RuSeF (space group P3m1) by rVV10 -> lowest Γ-point phonon frequency excluding acoustic modes (imaginary reported as negative) 163.6 cm^-1
CaGe (space group Cmcm), -1.5% biaxial strain in the (001) plane by HSE06 hybrid DFT -> lowest Γ-point phonon frequency excluding acoustic modes (imaginary reported as negative) 93.51 cm^-1
TlPbGaBr6 (space group P3) by DFT (PBEsol) -> lowest Γ-point phonon frequency excluding acoustic modes (imaginary reported as negative) 26.05 cm^-1, mean clamped-ion dielectric constant 4.822, mean long-wavelength refractive index 2.196
TaZr2 (space group P6/mmm) by r2SCAN meta-GGA -> lowest Γ-point phonon frequency excluding acoustic modes (imaginary reported as negative) 72.75 cm^-1
Al4InAs2Sb3 (space group Cm), -2% uniaxial strain along [010] by r2SCAN meta-GGA -> lowest Γ-point phonon frequency excluding acoustic modes (imaginary reported as negative) 43.96 cm^-1
Zn2Mg3S5 (space group C2/m) by DFT (PBEsol) -> lowest Γ-point phonon frequency excluding acoustic modes (imaginary reported as negative) 69.98 cm^-1, mean clamped-ion dielectric constant 7.086, mean long-wavelength refractive index 2.662
Sr3PbS4 (space group P4/mmm), on the lattice of BaSr3S4 by r2SCAN meta-GGA (remark: doubtful: two programs disagree under PBEsol) -> lowest Γ-point phonon frequency excluding acoustic modes (imaginary reported as negative) -68.88 cm^-1
AuPt5 (space group P4/mmm) by r2SCAN meta-GGA -> lowest Γ-point phonon frequency excluding acoustic modes (imaginary reported as negative) 41.45 cm^-1
Zr2Co2Ag (space group Immm) by DFT (PBEsol) -> lowest Γ-point phonon frequency excluding acoustic modes (imaginary reported as negative) 110.5 cm^-1
Al3Ga3InAs7 (space group R3m) by r2SCAN meta-GGA -> lowest Γ-point phonon frequency excluding acoustic modes (imaginary reported as negative) 34.49 cm^-1, orientation-averaged phonon thermal conductivity at 300 K 21.75 W/mK, basal-plane (⊥ c) lattice thermal conductivity at T = 300 K 26.61 W/mK, lattice contribution to the c-axis thermal conductivity at 300 K 12.03 W/mK, mean phonon thermal conductivity κph at 300 K, excluding phonon-isotope scattering 22.00 W/mK
MoZrS4 (space group Pm), +3% biaxial strain in the (001) plane, other dimensions held by r²SCAN+D3(BJ) -> lowest Γ-point phonon frequency excluding acoustic modes (imaginary reported as negative) 102.8 cm^-1
GaAuPd4P (space group P4/mmm) by PET-OMat-S (machine-learned potential) -> lowest Γ-point phonon frequency excluding acoustic modes (imaginary reported as negative) 68.59 cm^-1
MnBa2H7 (space group Cm) by DFT (PBEsol) -> lowest Γ-point phonon frequency excluding acoustic modes (imaginary reported as negative) 65.51 cm^-1
GaCr2C (space group C2/m) by PET-OMat-S (machine-learned potential) -> lowest Γ-point phonon frequency excluding acoustic modes (imaginary reported as negative) 111.8 cm^-1
AgSeO3 (space group P21/m) by HSE06 hybrid DFT -> lowest Γ-point phonon frequency excluding acoustic modes (imaginary reported as negative) -85.86 cm^-1
Li4Rb2KCsTe4 (space group I4mm), +1.5% biaxial strain in the (001) plane, other dimensions held by r2SCAN meta-GGA -> lowest Γ-point phonon frequency excluding acoustic modes (imaginary reported as negative) 51.77 cm^-1, mean clamped-ion dielectric constant 4.102, mean long-wavelength refractive index 2.025, optical anisotropy Δn (ne − no) -0.075
columbite Nb2MgO6 by DFT (PBEsol) -> lowest Γ-point phonon frequency excluding acoustic modes (imaginary reported as negative) 73.67 cm^-1, mean clamped-ion dielectric constant 4.941, mean long-wavelength refractive index 2.223
MgIrCu2 (space group P4/mmm) by HSE03 -> lowest Γ-point phonon frequency excluding acoustic modes (imaginary reported as negative) 159.0 cm^-1
Al4GaInPd4 (space group C2/m), at 6 GPa by r2SCAN meta-GGA -> lowest Γ-point phonon frequency excluding acoustic modes (imaginary reported as negative) 60.73 cm^-1
Al4NbMg (space group F-43m) by MACE-MPA-0 (machine-learned potential) -> lowest Γ-point phonon frequency excluding acoustic modes (imaginary reported as negative) 83.42 cm^-1
Mo3Nb3Pt2 (space group R32) by DFT (PBEsol) -> lowest Γ-point phonon frequency excluding acoustic modes (imaginary reported as negative) 76.93 cm^-1
SrSc2O4 (space group Fd-3m) by r2SCAN meta-GGA -> lowest Γ-point phonon frequency excluding acoustic modes (imaginary reported as negative) 151.3 cm^-1, mean clamped-ion dielectric constant 3.828, mean long-wavelength refractive index 1.956, optical anisotropy Δn (ne − no) 0.000
Mo2WNb (space group Imm2) by DFT (PBEsol) -> lowest Γ-point phonon frequency excluding acoustic modes (imaginary reported as negative) 158.8 cm^-1, total EPC strength λ 0.242, mean free path of electrons at 300 K 19.75 nm
Ru2YGeSi (space group I4mm), +3% biaxial strain in the (001) plane, other dimensions held by DFT (PBEsol) -> lowest Γ-point phonon frequency excluding acoustic modes (imaginary reported as negative) 113.0 cm^-1